Simulation summary

## 180° polarization domain wall on (31-40) in wurtzite-structure CuBr, IDB*, kink density 1 per 3.5 cells, wall displacement via kink migration, εxx = εyy = +3% with z along the polar axis
HSE06 on r²SCAN+rVV10 geometries results
remark: not checked against measurements; small changes of the gap are unreliable
calculated band gap Eg (of a single domain, on the supercell's k-mesh): 2.17 eV
calculated band gap Eg (with the walls, on the supercell's k-mesh): 2.16 eV
E_VBM − E_VBM(single domain): -0.04 eV
conduction band offset relative to a single domain: -0.05 eV

## amorphous SiO2 film surface with an areal OH density of 4.1/nm², reaction [C4H9O3P]H* + Ru(EtCp)(dmpd) → [C4H9O3P]Ru(EtCp)* + Hdmpd (Ru(EtCp)(dmpd) = (2,4-dimethylpentadienyl)(ethylcyclopentadienyl)ruthenium) at a full inhibitor layer of butylphosphonic acid (bound by BuPO3H2 + OH* → PC4H10O3* + H2O; 3.4 per nm²), in-plane cell area 1.45 nm²
r²SCAN+rVV10 results
remark: not checked against measurements; a higher saddle may lie on the way; an unconfirmed saddle; one patch of a glass that a learned potential made; the slab has a lower form
energy of the transition state with respect to the separated reactants: 0.78 eV
ΔE‡ (from the adsorbed state): 1.67 eV